Relaxed structures from a DFT study of randomly placed Sn atoms on Si sites in TiSi2 (Fddd); 2.9 per 100 lattice sites, or 4% of the Si sites

They can include metastable forms, forms that only their symmetry keeps from distorting, and reference structures, such as a clean host or a free molecule. Many lattices were held, and may come from another functional. Learned potentials proposed many of the starting structures, and made any amorphous part.

A periodic cell (134 Si, 6 Sn and 70 Ti atoms), relaxed in PBEsol with the lattice free:
210
Lattice="-4.7932 -12.3481 4.2725 4.7995 4.1242 12.8479 -12 8.243 4.2847" pbc="T T T"
Ti -3.66 -2.113 2.084
Si -1.175 -0.742 2.056
Si -3.617 0.603 2.139
Si -1.201 -3.427 2.18
Si -4.866 -10.948 4.141
Ti -4.798 -8.221 4.263
Si -2.393 -6.902 4.285
Si -4.806 -5.472 4.287
Ti -2.399 -4.194 4.307
Ti -7.213 -4.12 4.29
Si -4.866 -2.816 4.275
Si -7.223 -1.351 4.284
Sn -2.427 -1.359 4.302
Ti -4.87 0.028 4.292
Ti 0.007 0.019 4.332
Si -7.242 1.334 4.295
Si -2.406 1.466 4.282
Si -9.596 2.766 4.294
Ti -7.198 4.118 4.289
Si -9.547 5.485 4.317
Si -4.909 2.737 4.383
Ti -5.991 -10.28 6.373
Sn -8.417 -8.921 6.42
Si -3.582 -8.824 6.407
Si -10.845 -7.463 6.392
Si -5.957 -7.452 6.425
Ti -8.392 -6.088 6.414
Ti -3.585 -6.141 6.42
Si -10.789 -4.795 6.398
Si -5.991 -4.799 6.425
Si -1.183 -4.84 6.439
Si -8.396 -3.374 6.41
Si -3.603 -3.391 6.425
Ti -10.787 -2.04 6.407
Ti -6.015 -2.046 6.426
Si -13.184 -0.695 6.414
Si -8.407 -0.699 6.423
Si -10.793 0.717 6.427
Si -6.046 0.731 6.434
Si -1.214 0.709 6.43
Ti -13.191 2.059 6.435
Ti -8.408 2.062 6.437
Ti -3.613 2.071 6.443
Ti 1.15 2.091 6.423
Si -10.793 3.388 6.438
Si -1.201 3.417 6.446
Si -8.387 4.813 6.437
Si -3.611 4.836 6.439
Ti -10.795 6.101 6.432
Ti -5.99 6.182 6.418
Ti -1.168 -2.095 6.496
Si -3.732 -0.65 6.508
Si -6.031 3.435 6.459
Ti -14.324 -4.143 8.447
Si -4.803 -9.541 8.536
Si -9.585 -6.888 8.543
Si -11.947 -5.461 8.529
Ti -9.578 -4.111 8.533
Si -11.976 -2.77 8.53
Si 0.073 -1.403 8.523
Si -14.386 -1.349 8.541
Ti -2.452 0.04 8.517
Si -9.581 6.889 8.548
Ti -7.152 -8.171 8.626
Ti -2.386 -8.191 8.56
Si -4.774 -6.855 8.566
Si -7.185 -5.436 8.559
Si -2.393 -5.449 8.568
Ti -4.797 -4.1 8.564
Si -7.205 -2.761 8.553
Si -2.414 -2.753 8.59
Si -4.835 -1.358 8.593
Si -9.592 -1.344 8.551
Ti -11.992 -0.002 8.561
Ti -7.211 0.005 8.568
Si -9.599 1.347 8.57
Si -0.015 1.345 8.589
Si -4.837 1.364 8.559
Si -11.991 2.756 8.573
Si -7.212 2.764 8.578
Si -2.412 2.792 8.569
Si 2.354 2.809 8.581
Ti -9.591 4.115 8.571
Ti -4.802 4.123 8.568
Ti -0.009 4.131 8.574
Si -11.958 5.419 8.601
Si -7.18 5.457 8.56
Si -2.402 5.473 8.565
Si -13.134 -4.86 10.646
Sn -15.572 -3.418 10.634
Si -3.603 -7.502 10.699
Ti -5.998 -6.168 10.694
Ti -1.189 -6.169 10.701
Si -8.389 -4.811 10.68
Si -3.608 -4.825 10.701
Si -1.194 -3.499 10.706
Si -10.76 -3.383 10.652
Si -6.008 -3.395 10.691
Ti -3.647 -2.078 10.726
Ti 1.257 -2.076 10.706
Ti -13.13 -2.013 10.677
Ti -8.385 -2.043 10.688
Si -10.774 -0.694 10.694
Si -6.013 -0.691 10.71
Sn -1.207 -0.691 10.736
Si -13.174 0.734 10.7
Si -8.396 0.719 10.705
Si -3.66 0.764 10.69
Ti -10.788 2.058 10.71
Ti -6.006 2.069 10.708
Ti -1.22 2.141 10.711
Si -8.395 3.389 10.707
Si -3.611 3.425 10.708
Si 1.163 3.436 10.717
Si -10.773 4.802 10.724
Si -5.993 4.82 10.708
Si -1.216 4.855 10.708
Ti -8.393 6.093 10.701
Ti -3.602 6.183 10.705
Si -10.834 7.48 10.715
Si -5.943 7.492 10.685
Sn -8.425 8.897 10.657
Si 1.229 0.774 10.764
Ti -11.929 -4.137 12.741
Si -2.41 -6.85 12.825
Si -9.563 -5.465 12.818
Si -4.811 -5.452 12.827
Si 0.016 -5.44 12.823
Ti -7.198 -4.11 12.822
Ti -2.407 -4.108 12.834
Si -9.576 -2.771 12.806
Si -4.829 -2.777 12.846
Si 0.004 -2.747 12.847
Si -14.406 -2.606 12.808
Si -11.975 -1.331 12.829
Si -7.187 -1.346 12.83
Ti -9.587 0.003 12.839
Ti -4.805 0.009 12.845
Si -7.194 1.347 12.842
Si -11.985 1.368 12.847
Si -2.415 1.353 12.839
Si -9.589 2.764 12.843
Si -4.801 2.776 12.845
Si -0.025 2.795 12.847
Ti -7.193 4.101 12.842
Ti -2.408 4.128 12.844
Ti 2.394 4.123 12.826
Si -4.793 5.453 12.847
Si -0.01 5.492 12.846
Si -7.193 6.797 12.844
Si -2.391 6.899 12.84
Ti 0.036 0.041 12.948
Si 2.42 1.348 12.889
Ti -11.99 4.121 12.854
Si -9.576 5.438 12.857
Ti -9.661 8.2 12.931
Ti -4.747 8.203 12.855
Si -2.505 -1.393 12.951
Sn -7.12 9.642 12.951
Si -1.227 -7.516 14.939
Si -1.176 -4.789 14.942
Ti -10.709 -1.992 14.918
Ti -3.613 -6.152 14.958
Si -6.013 -4.816 14.952
Si -8.39 -3.388 14.961
Si -3.598 -3.392 14.961
Si 1.214 -3.403 14.982
Ti -1.196 -2.054 14.999
Ti -5.996 -2.049 14.982
Si -8.357 -0.683 14.956
Si -3.629 -0.673 15.015
Si 1.211 -0.73 15.02
Si -13.18 -0.602 14.988
Si -5.99 0.735 14.973
Si -1.248 0.707 14.997
Si -10.766 0.75 14.972
Ti -8.381 2.077 14.977
Ti -3.608 2.069 14.985
Si -10.774 3.418 14.985
Si -5.992 3.414 14.985
Si -1.231 3.396 14.988
Si -8.373 4.834 14.991
Si -3.613 4.826 14.985
Ti -1.249 6.147 15.008
Ti -5.989 6.167 14.995
Si -8.374 7.546 15.019
Si -3.574 7.5 14.999
Si -5.86 8.86 15.121
Ti -8.456 10.35 15.081
Si -2.344 -5.467 17.014
Ti -4.842 -4.072 17.039
Si -7.212 -2.757 17.102
Si -2.411 -2.756 17.128
Si -9.51 -1.268 17.095
Si -4.808 -1.332 17.121
Ti -7.179 0.028 17.101
Ti -11.986 0.107 17.111
Si -9.572 1.383 17.106
Si -4.801 1.363 17.121
Si -7.191 2.791 17.119
Ti -9.59 4.139 17.126
Ti -4.807 4.126 17.131
Si -7.192 5.479 17.14
Si -9.591 6.899 17.149
Si -7.146 10.994 17.12
Ti -7.192 8.244 17.169
Si -10.785 -0.67 19.226
Si -8.36 0.751 19.224
Ti -10.78 2.082 19.23
Ti -8.386 -2.029 19.264

A periodic cell (134 Si, 6 Sn and 70 Ti atoms), relaxed in PBEsol with the lattice free:
210
Lattice="-11.9902 -4.1191 -0.0023 2.4003 -12.3593 8.5647 -2.3946 8.2357 12.8398" pbc="T T T"
Si -10.802 -3.394 2.139
Ti -3.605 -2.052 2.148
Ti -8.396 -2.047 2.128
Si -5.981 -0.69 2.143
Si -1.205 -0.701 2.145
Ti -10.812 -6.158 2.158
Si -8.425 -4.789 2.172
Si -6.002 -3.387 2.166
Si -1.224 -3.385 2.176
Si -11.979 -1.354 4.231
Si -7.164 -1.379 4.245
Ti -9.595 -8.234 4.31
Si -7.195 -6.884 4.281
Si -2.374 -6.882 4.311
Si -9.597 -5.474 4.296
Si -0.024 -5.49 4.333
Si -4.788 -5.45 4.304
Ti -11.984 -4.125 4.275
Ti -7.187 -4.121 4.29
Ti -2.391 -4.117 4.311
Si -9.573 -2.774 4.254
Si -4.784 -2.771 4.289
Si -0.003 -2.771 4.297
Si -2.399 -1.357 4.287
Ti -4.786 -0.001 4.278
Si -2.385 1.344 4.262
Ti -4.753 -8.192 4.362
Ti -10.832 -2.107 6.319
Si -8.288 -0.659 6.302
Si -8.399 -11.641 6.436
Ti -10.793 -10.296 6.444
Ti -6.031 -10.26 6.44
Ti -1.145 -10.259 6.438
Si 1.209 -8.942 6.429
Si -10.8 -7.53 6.434
Si -6.013 -7.515 6.44
Si -1.175 -7.514 6.439
Ti -8.397 -6.179 6.427
Ti -3.592 -6.158 6.43
Si -10.798 -4.848 6.413
Si -5.994 -4.829 6.425
Si -1.199 -4.82 6.443
Si -8.393 -3.414 6.422
Si -3.599 -3.408 6.429
Ti -5.991 -2.067 6.413
Ti -1.204 -2.071 6.421
Si -3.59 -0.732 6.408
Si -10.783 0.693 6.411
Si -5.971 0.709 6.396
Si -1.217 0.681 6.394
Ti -3.597 1.985 6.391
Si -1.154 3.351 6.376
Si -8.423 -8.926 6.469
Si -3.579 -8.838 6.453
Si -12.03 -2.827 8.51
Sn -9.575 -1.378 8.509
Si -4.774 -1.377 8.542
Ti -12.039 0.028 8.548
Ti -7.137 0.005 8.524
Ti -2.394 -0.015 8.547
Si -4.774 1.319 8.539
Si -7.116 2.715 8.468
Si -2.417 2.778 8.521
Si -9.594 -15.124 8.563
Si -7.215 -13.706 8.575
Si -2.396 -13.686 8.564
Ti -9.586 -12.356 8.56
Ti -4.835 -12.378 8.633
Ti 0.006 -12.349 8.57
Si -7.198 -11.011 8.571
Si -9.598 -9.598 8.581
Si -4.789 -9.594 8.573
Si 0.025 -9.57 8.571
Ti -7.189 -8.245 8.573
Ti -2.381 -8.227 8.568
Si -9.59 -6.91 8.563
Si -4.799 -6.883 8.553
Si 0.012 -6.887 8.565
Si -11.991 -5.496 8.557
Si -7.19 -5.488 8.564
Si -2.393 -5.475 8.568
Ti -9.59 -4.2 8.557
Ti -4.784 -4.137 8.56
Ti 0.007 -4.13 8.569
Si -7.132 -2.829 8.57
Si -2.388 -2.787 8.556
Si -9.596 1.458 8.55
Ti -4.834 4.088 8.627
Si -2.3 -10.949 8.656
Ti -1.241 2.022 10.621
Si -8.389 -13.061 10.688
Si -1.176 -11.665 10.728
Si -6.002 -11.639 10.72
Ti -8.391 -10.298 10.702
Ti -3.599 -10.293 10.713
Ti 1.2 -10.288 10.697
Si -5.999 -8.952 10.697
Si -10.787 -8.944 10.704
Si -1.195 -8.94 10.684
Si -3.619 -7.553 10.667
Si -8.39 -7.537 10.7
Si 1.221 -7.519 10.682
Ti -10.789 -6.187 10.699
Ti -5.992 -6.189 10.694
Ti -1.188 -6.182 10.688
Si -8.387 -4.859 10.701
Si -3.587 -4.836 10.69
Si -10.797 -3.414 10.695
Si -5.961 -3.431 10.702
Si -1.192 -3.418 10.697
Ti -3.584 -2.077 10.686
Si -5.951 -0.725 10.664
Si -1.198 -0.736 10.691
Si -10.822 -0.642 10.677
Si -8.355 0.59 10.662
Si -13.206 0.69 10.735
Si -3.596 0.694 10.679
Ti -10.839 2.04 10.717
Ti -5.944 2.022 10.682
Sn -8.388 3.396 10.705
Si -3.585 3.395 10.715
Si -5.955 4.871 10.748
Ti -3.601 6.181 10.721
Ti -8.353 -2.122 10.753
Si -2.487 -6.848 12.738
Ti -7.194 -12.36 12.827
Si -9.585 -11.015 12.833
Si -4.79 -11.015 12.835
Si -7.192 -9.592 12.832
Si -2.38 -9.587 12.829
Ti -9.59 -8.25 12.834
Ti 0.045 -8.271 12.757
Ti -4.797 -8.247 12.82
Si -7.193 -6.9 12.829
Si -9.588 -5.495 12.842
Si -4.807 -5.468 12.82
Si 0.008 -5.488 12.84
Ti -11.988 -4.204 12.843
Ti -7.183 -4.13 12.826
Ti -2.388 -4.127 12.824
Si -4.759 -2.791 12.824
Si 0.003 -2.795 12.836
Si -7.079 -1.396 12.762
Si -2.398 -1.366 12.833
Ti -4.786 -0.006 12.835
Ti -9.594 0.057 12.759
Si -2.453 1.293 12.828
Si -7.183 1.354 12.848
Ti -12 4.144 12.847
Si -9.591 5.459 12.841
Si -9.559 -2.811 12.872
Sn -12.02 -1.381 12.881
Si -12.041 1.455 12.851
Si -9.685 2.756 12.937
Si -4.797 2.778 12.853
Ti -7.159 4.151 12.932
Ti -2.45 4.15 12.879
Si -4.786 5.474 12.873
Si -2.417 6.916 12.855
Ti -10.743 -10.281 14.99
Ti -5.994 -10.303 14.96
Si -8.39 -8.962 14.957
Si -3.619 -8.973 14.958
Si -10.784 -7.528 14.972
Si -5.983 -7.534 14.957
Sn -1.192 -7.534 14.973
Ti -8.388 -6.217 14.981
Ti -3.632 -6.146 14.965
Si -10.791 -4.865 14.993
Si -5.992 -4.844 14.959
Si -1.179 -4.724 14.969
Si -8.388 -3.542 14.973
Si -3.568 -3.393 14.954
Ti -5.932 -2.091 14.965
Ti -1.186 -2.043 14.974
Sn -8.389 -0.703 14.983
Si -3.583 -0.715 14.986
Si -10.852 0.743 14.973
Si -1.202 0.707 14.984
Si -5.929 0.751 15.008
Ti -8.384 2.13 15.002
Ti -3.59 2.063 15
Si -5.971 3.416 15.017
Ti -10.795 -2.132 15.089
Si -13.293 -0.655 15.103
Ti -4.749 -4.148 17.038
Si -7.281 -2.707 17.034
Si -9.586 -9.555 17.131
Ti -7.232 -8.185 17.051
Si -9.616 -6.88 17.112
Si -4.792 -6.913 17.123
Si -11.997 -5.474 17.126
Si -2.369 -5.48 17.103
Si -7.196 -5.446 17.12
Ti -9.604 -4.114 17.125
Ti 0.008 -4.113 17.123
Si -2.385 -2.776 17.117
Si -4.786 -1.35 17.134
Ti -2.395 -0.009 17.134
Si 0.074 -6.84 17.217
Si -12.024 -2.788 17.161
Si -9.689 -1.377 17.235
Si -8.439 -7.487 19.25
Si -3.54 -4.856 19.24
Si -10.798 -8.941 19.273
Ti -10.797 -6.175 19.266
Ti -5.997 -6.176 19.264
Si -8.439 -4.85 19.28
Sn -5.982 -3.39 19.261
Si -1.19 -3.403 19.264

A periodic cell (134 Si, 6 Sn and 70 Ti atoms), relaxed in PBEsol with the lattice free:
210
Lattice="-11.992 0.0009 -4.2747 -2.4015 -12.3573 8.561 -2.404 8.2363 12.8382" pbc="T T T"
Ti -10.786 -2.092 -2.139
Si -8.375 -0.755 -2.137
Si -10.71 0.634 -2.05
Ti -9.638 -4.103 -0.08
Si -12.006 -5.465 -0.027
Si -12.016 -2.769 -0.014
Si -7.198 -2.805 0.007
Si -9.605 -1.356 -0.002
Si -4.806 -1.394 -0.002
Ti -7.202 -0.081 0.003
Ti -2.434 -0.111 -0.023
Ti -12.002 0.006 0.018
Si -9.634 1.338 0.018
Si -13.251 -7.542 2.029
Ti -10.791 -6.178 2.063
Sn -8.358 -4.814 2.121
Si -10.828 -3.353 2.113
Ti -13.186 -2.055 2.147
Ti -3.581 -2.06 2.139
Ti -8.386 -1.985 2.141
Si -10.798 -0.699 2.149
Si -5.99 -0.716 2.142
Si -1.181 -0.726 2.135
Si -8.406 0.713 2.124
Si -3.556 0.72 2.137
Si -13.182 -4.825 2.152
Si -5.932 -3.369 2.158
Si -13.183 0.721 2.167
Ti -5.951 2.026 2.226
Ti -10.8 2.069 2.17
Si -13.185 3.415 2.172
Si -11.928 -9.659 4.214
Ti -4.753 -0.019 4.217
Si -7.31 1.41 4.219
Ti -9.558 -8.26 4.272
Sn -11.994 -6.871 4.305
Si -7.185 -6.878 4.275
Si -4.79 -5.46 4.281
Ti -2.394 -4.122 4.275
Ti -11.993 -4.031 4.291
Si -9.584 -2.757 4.274
Si -4.761 -2.776 4.292
Si -2.377 -1.353 4.267
Si -11.995 -1.321 4.288
Si -7.189 -1.328 4.302
Ti -9.602 0.008 4.284
Si -2.408 1.343 4.334
Si -12.002 1.353 4.299
Si -9.647 2.773 4.32
Ti -12.001 4.134 4.304
Ti -7.206 4.138 4.311
Si -9.609 -5.432 4.371
Ti -7.144 -4.08 4.364
Si -4.82 2.749 4.358
Ti -6.041 -10.351 6.324
Si -8.287 -8.925 6.334
Si -3.539 -8.938 6.316
Si -8.424 -11.654 6.408
Ti -10.825 -10.338 6.351
Si -13.196 -8.952 6.415
Si -5.973 -7.521 6.407
Ti -8.377 -6.179 6.447
Ti -3.586 -6.178 6.418
Si -13.21 -3.388 6.434
Si -8.409 -3.412 6.445
Si -3.578 -3.415 6.426
Ti -10.805 -2.065 6.423
Ti -5.994 -2.134 6.426
Si -13.193 -0.707 6.425
Si -8.454 -0.745 6.45
Si -3.545 -0.749 6.409
Si -10.806 0.715 6.428
Sn -5.999 0.705 6.434
Ti -13.198 2.059 6.433
Ti -8.447 2.093 6.429
Si -10.82 3.418 6.438
Si -6.011 3.523 6.448
Si -13.202 4.829 6.433
Si -8.416 4.85 6.429
Ti -10.805 6.179 6.425
Si -10.699 -7.581 6.532
Ti -13.25 -6.149 6.514
Si -10.827 -4.817 6.455
Si -5.975 -4.846 6.451
Ti -3.556 2.092 6.468
Ti -2.426 -8.164 8.528
Si -7.208 -11.145 8.559
Sn -2.376 -11.049 8.559
Si -14.384 -9.573 8.613
Sn -9.595 -9.591 8.58
Sn -4.869 -9.567 8.581
Ti -12.05 -8.196 8.599
Ti -7.211 -8.134 8.576
Si -14.424 -6.887 8.6
Si -9.591 -6.758 8.604
Si -4.807 -6.761 8.571
Si -12.015 -5.453 8.599
Si -7.2 -5.413 8.579
Si -2.442 -5.388 8.585
Ti -14.4 -4.117 8.567
Ti -9.607 -4.09 8.58
Ti -4.802 -4.074 8.572
Si -12.003 -2.767 8.564
Si -7.206 -2.766 8.575
Si -2.399 -2.748 8.566
Si -14.395 -1.356 8.556
Si -9.627 -1.351 8.578
Si -4.805 -1.333 8.557
Ti -12.002 0 8.562
Ti -7.246 -0.026 8.641
Ti -2.397 0.007 8.572
Si -14.386 1.343 8.565
Si -9.603 1.337 8.564
Si -7.191 2.743 8.559
Si -12.003 2.758 8.557
Si -2.376 2.788 8.586
Ti -14.398 4.085 8.554
Ti -9.596 4.107 8.553
Ti -4.793 4.124 8.57
Si -11.987 5.437 8.558
Si -7.2 5.46 8.557
Si -2.399 5.471 8.571
Si -14.39 6.755 8.558
Si -9.585 6.873 8.555
Si -4.704 1.395 8.666
Si -13.229 -7.496 10.736
Si -8.428 -7.513 10.736
Si -3.619 -7.515 10.719
Ti -10.817 -6.156 10.727
Ti -6.022 -6.163 10.718
Si -13.213 -4.811 10.714
Si -8.41 -4.809 10.711
Si -3.632 -4.814 10.719
Si -10.809 -3.397 10.706
Si -6.01 -3.398 10.709
Ti -13.197 -2.055 10.689
Ti -3.609 -2.055 10.7
Ti -8.406 -2.049 10.699
Si -10.808 -0.702 10.699
Si -5.988 -0.706 10.708
Si -13.193 0.708 10.69
Si -8.41 0.714 10.717
Si -3.578 0.689 10.732
Ti -6.005 2.05 10.706
Ti -10.804 2.052 10.679
Si -13.207 3.391 10.671
Si -8.374 3.422 10.664
Si -3.602 3.402 10.701
Si -10.786 4.807 10.682
Si -6.005 4.813 10.696
Ti -8.405 6.153 10.697
Ti -3.616 6.162 10.696
Si -6.033 7.484 10.675
Ti -3.597 -10.296 10.844
Si -10.9 -8.881 10.811
Si -6.109 -8.889 10.831
Si -9.493 2.696 12.731
Ti -11.994 -4.12 12.838
Ti -7.2 -4.121 12.84
Si -14.378 -2.782 12.807
Si -9.596 -2.773 12.825
Si -4.799 -2.776 12.831
Si -11.993 -1.363 12.823
Si -7.194 -1.365 12.825
Ti -14.386 -0.004 12.812
Ti -9.592 -0.019 12.831
Ti -4.795 -0.013 12.837
Si -11.981 1.349 12.811
Si -7.176 1.316 12.828
Si -4.801 2.752 12.831
Ti -7.195 4.098 12.83
Si -4.812 5.419 12.832
Ti -4.802 -8.237 12.878
Si -12.011 -6.878 12.859
Si -7.205 -6.88 12.862
Si -14.4 -5.465 12.854
Si -9.603 -5.463 12.85
Si -4.814 -5.465 12.855
Ti -10.799 -2.082 14.95
Ti -6.002 -2.066 14.948
Ti -15.562 -2.046 14.881
Si -13.179 -0.705 14.945
Si -8.38 -0.726 14.948
Si -5.999 -7.509 15
Ti -8.408 -6.16 14.985
Ti -3.618 -6.168 14.999
Si -15.602 -4.828 14.979
Si -10.803 -4.834 14.976
Si -6.009 -4.824 14.979
Si -13.2 -3.411 14.965
Si -8.413 -3.417 14.958
Si -3.607 -3.399 14.965
Si -3.591 -0.709 14.956
Si -10.787 0.614 14.962
Si -5.992 0.696 14.959
Ti -8.344 2.016 14.961
Ti -3.604 2.05 14.957
Si -5.99 3.397 14.972
Si -3.606 4.812 14.961
Si -7.204 -5.477 17.116
Ti -14.346 -4.175 17.127
Ti -9.6 -4.121 17.109
Ti -4.795 -4.122 17.101
Si -11.979 -2.794 17.092
Si -7.21 -2.76 17.056
Si -9.589 -1.363 17.054
Si -4.796 -1.369 17.056
Ti -7.205 0.002 17.084
Si -4.823 1.366 17.077
Si -6.109 -3.461 19.155
